{"formula": "orthorhombic In3B2SbAs4", "sg": "Imm2", "case": "uniaxial ε_[100] = -3.6%, ε_⊥ = 0", "xc": "r²SCAN", "remark": "doubtful", "strain energy [meV per atom]": 8.994}
{"formula": "orthorhombic K2Li4SbAs", "sg": "Pmm2", "case": "+1.5% (001) biaxial strain", "xc": "MACE-MPA-0 (machine-learned potential)", "strain energy [meV per atom]": 1.882, "avg. in-plane stress (+ = tension) [GPa]": 0.771}
{"formula": "Ga4Al2PSb5", "sg": "R3", "case": "-4.5% biaxial strain in the (10-10) plane, other dimensions held", "xc": "PBEsol", "strain energy [meV per atom]": 51.26, "avg. in-plane stress (+ = tension) [GPa]": -7.121}
{"formula": "TlSe-type InGaSe2", "sg": "I4/mcm", "case": "[110] axis strained uniaxially by +0.8%", "xc": "PET-OMAD-S (machine-learned potential)", "strain energy [meV per atom]": 0.159, "uniaxial stress σ (positive in tension) [GPa]": 0.261}
{"formula": "φ-AgIn2", "case": "[001] axis strained uniaxially by -0.75%", "xc": "r²SCAN+SOC", "remark": "doubtful: the k-mesh, or the interpolation on it, may be too coarse", "strain energy [meV per atom]": 0.404, "uniaxial stress σ (positive in tension) [GPa]": -0.370}
{"formula": "tetragonal SrAg2S2", "sg": "I41/amd", "case": "[100] axis strained uniaxially by +0.75%", "xc": "SevenNet-0 (machine-learned potential)", "strain energy [meV per atom]": 0.164, "uniaxial stress σ (positive in tension) [GPa]": 0.284}
{"formula": "monoclinic BaAg2GeS3Se", "sg": "P21", "case": "biaxially strained by -3% in the (100) plane, cell otherwise fixed", "xc": "r²SCAN", "strain energy [meV per atom]": 16.55, "avg. in-plane stress (+ = tension) [GPa]": -3.674}
{"formula": "scheelite LuNbO4", "sg": "I41/a", "case": "+2.4% biaxial strain in the (001) plane, other dimensions held", "xc": "SevenNet-l3i5 (machine-learned potential)", "strain energy [meV per atom]": 15.47, "avg. in-plane stress (+ = tension) [GPa]": 7.899}